transition-state theory on rev-vdW-DF2//r2SCAN+rVV10 run on non-crystalline Al2O3 with 7.2 surface OH groups per square nanometer, Mo(CO)6 adsorbed on a full inhibitor layer of 2,2,6,6-tetramethyl-3,5-heptanedione (enol) (bound by Hthd + OH* → C11H19O2* + H2O; 1.8 per nm²), 1.11 nm² supercell, gas pressure 10 Pa (remark: not checked against measurements; one patch of a glass that a learned potential made; the slab has a lower form; with estimated vibrations) finished: lg θ_eq for molecular adsorption at 250 °C, with no reactions considered = -10.2
transition-state theory on optB88-vdW//r2SCAN+rVV10 run on W(110) (clean surface), MoOCl4 adsorbed on a full inhibitor layer of butylphosphonic acid (bound by BuPO3H2 → PC4H10O3* + ½ H2; 5.4 per nm²), less one molecule per cell,, 1.48 nm² supercell, gas pressure 10 Pa (remark: not checked against measurements; each molecule is taken to wait as the bound ion; the adsorbed precursor is ionized, so this holds only at about one per cell; the reference layer relaxed to a lower form; with estimated vibrations) finished: lg θ_eq for molecular adsorption at 400 °C, with no reactions considered = 0.0
transition-state theory on optB88-vdW//r2SCAN+rVV10 run on Ru(0001) (clean surface), tricarbonyl(1,3-cyclohexadiene)ruthenium adsorbed on a full inhibitor layer of pyridine (bound by pyridine → pyridine*; 2.5 per nm²), 1.57 nm² supercell, gas pressure 10 Pa (remark: not checked against measurements; it binds more strongly between the inhibitors; with estimated vibrations) finished: lg θ_eq for molecular adsorption at 250 °C, with no reactions considered = -7.4
transition-state theory on rev-vdW-DF2//r2SCAN+rVV10 run on clean (100) surface of TiN, tetrakis(dimethylamido)hafnium adsorbed on a full inhibitor layer of bis(dimethylamino)dimethylsilane (bound by SiMe2(NMe2)2 → SiC4H12N* + C2H6N*; 1.1 per nm²), less one molecule per cell,, 1.78 nm² supercell, gas pressure 10 Pa (remark: not checked against measurements; with estimated vibrations) finished: lg θ_eq for molecular adsorption at 250 °C, with no reactions considered = 0.0
transition-state theory on rev-vdW-DF2//r2SCAN+rVV10 run on Cu(100), with half a layer of Cl in fourfold hollows (c(2×2)), (dimethylamino)trimethylsilane adsorbed, 1.01 nm² supercell, gas pressure 10 Pa (remark: not checked against measurements) finished: lg θ_eq for molecular adsorption at 250 °C, with no reactions considered = -8.2
transition-state theory on optB88-vdW//r2SCAN+rVV10 run on non-crystalline SiO2 with 4.1 surface OH groups per square nanometer, MoCl5 adsorbed on a full inhibitor layer of benzotriazole (bound by benzotriazole + OH* → C6H4N3* + H2O; 2.1 per nm²), less one molecule per cell,, 1.45 nm² supercell, gas pressure 10 Pa (remark: not checked against measurements; one patch of a glass that a learned potential made; the reference layer relaxed to a lower form; the slab has a lower form; with estimated vibrations) finished: lg θ_eq for molecular adsorption at 400 °C, with no reactions considered = -5.7
transition-state theory on r2SCAN+rVV10 run on Mo(110) (clean surface), diethyl disulfide adsorbed, 1.12 nm² supercell, gas pressure 10 Pa finished: lg θ_eq for molecular adsorption at 250 °C, with no reactions considered = 0.0
transition-state theory on rev-vdW-DF2//r2SCAN+rVV10 run on unpassivated, adsorbate-free p(2x2) Si0.5Ge0.5(100) with buckled surface dimers, PCl3 adsorbed, 1.22 nm² supercell, gas pressure 10 Pa (remark: not checked against measurements; one random arrangement of the alloy) finished: lg θ_eq for molecular adsorption at 250 °C, with no reactions considered = -5.3
transition-state theory on rev-vdW-DF2//r2SCAN+rVV10 run on β-Si3N4(0001) with 6.0 OH/nm² and 6.0 NH/nm², bis(acetylacetonato)dicarbonylruthenium adsorbed, 1.50 nm² supercell, gas pressure 10 Pa (remark: not checked against measurements; the slab has a lower form) finished: lg θ_eq for molecular adsorption at 250 °C, with no reactions considered = -9.4
transition-state theory on rev-vdW-DF2//r2SCAN+rVV10 run on bare C54-TiSi2(001), MoO2Cl2 adsorbed on a full inhibitor layer of aniline (bound by aniline → C6H6N* + H*; 4.5 per nm²), 1.57 nm² cell, gas at 10 Pa (remark: not checked against measurements; it binds more strongly between the inhibitors; rates may be too high at low temperature; the slab has a lower form; with estimated vibrations) finished: lg θ_eq for molecular adsorption at 400 °C, with no reactions considered = -10.9
transition-state theory on optB88-vdW//r2SCAN+rVV10 run on Cl-terminated monoclinic HfO2(-111) (2.3 terminal and 6.9 bridging Cl nm⁻²), HfCl4 adsorbed, 1.31 nm² supercell, gas pressure 10 Pa (remark: not checked against measurements; includes the strain of a crowded layer) finished: lg θ_eq for molecular adsorption at 250 °C, with no reactions considered = -7.4
transition-state theory on rev-vdW-DF2//r2SCAN+rVV10 run on H-passivated Si(100)-2×1 with each dimer atom bonded to one H, PH3 adsorbed, 1.18 nm² supercell, gas pressure 10 Pa (remark: not checked against measurements) finished: lg θ_eq for molecular adsorption at 250 °C, with no reactions considered = -8.8
transition-state theory on r2SCAN+rVV10 run on monoclinic ZrO2(-111), hydroxylated (4.5 bridging OH per nm²), MoO2Cl2 adsorbed on a full inhibitor layer of aniline (bound by aniline + OH* → C6H6N* + H2O; 2.3 per nm²), less one molecule per cell,, 1.33 nm² supercell, gas pressure 10 Pa (remark: not checked against measurements; with estimated vibrations) finished: lg θ_eq for molecular adsorption at 400 °C, with no reactions considered = 0.0
transition-state theory on rev-vdW-DF2//r2SCAN+rVV10 run on bare NiSi(010) surface, indexed in Pnma with b as the shortest axis, tricarbonyl(trimethylenemethane)ruthenium adsorbed on a full inhibitor layer of aniline (bound by aniline → C6H6N* + H*; 2.7 per nm²), less one molecule per cell,, 1.13 nm² supercell, gas pressure 10 Pa (remark: not checked against measurements; the slab has a lower form; with estimated vibrations) finished: lg θ_eq for molecular adsorption at 250 °C, with no reactions considered = -7.0
transition-state theory on rev-vdW-DF2//r2SCAN+rVV10 run on Cu2O(100) surface bearing 5.6 bridging OH groups per nm², representing the native oxide of copper, dichlorobis(cyclopentadienyl)hafnium adsorbed, 1.43 nm² supercell, gas pressure 10 Pa (remark: not checked against measurements) finished: lg θ_eq for molecular adsorption at 250 °C, with no reactions considered = -6.4
transition-state theory on optB88-vdW//r2SCAN+rVV10 run on OH-terminated disordered RuO2 layer on Ru(0001) at 3.8 OH/nm², modelling native ruthenium oxide, (dimethylamino)trimethylsilane adsorbed, 1.57 nm² supercell, gas pressure 10 Pa (remark: not checked against measurements; includes a change of the surface's moments; includes a rearrangement of the surface; its electronic state is in doubt; one patch of a glass that a learned potential made) finished: lg θ_eq for molecular adsorption at 250 °C, with no reactions considered = -2.4
transition-state theory on optB88-vdW//r2SCAN+rVV10 run on non-crystalline Ta2O5 with 4.7 surface OH groups per square nanometer, MoOCl4 adsorbed, 1.27 nm² supercell, gas pressure 10 Pa (remark: not checked against measurements; includes a surface proton's move; one patch of a glass that a learned potential made; the slab has a lower form) finished: lg θ_eq for molecular adsorption at 250 °C, with no reactions considered = 0.0
transition-state theory on rev-vdW-DF2//r2SCAN+rVV10 run on bare Co(0001), tetrakis(dimethylamido)hafnium adsorbed on a full inhibitor layer of ethanol (bound by EtOH → C2H5O* + ½ H2; 5.4 per nm²), less one molecule per cell,, 1.47 nm² cell, gas at 10 Pa (remark: not checked against measurements; the reference layer relaxed to a lower form; with estimated vibrations) finished: lg θ_eq for molecular adsorption at 250 °C, with no reactions considered = -10.8